Calculated properties

DFT-HSE06 gives ordered Mg0.5Zn0.5Se (R3m) a calculated least direct gap of 2.77 eV, a calculated band gap with spin-orbit coupling of 2.63 eV and a calculated least direct gap with spin-orbit coupling of 2.63 eV.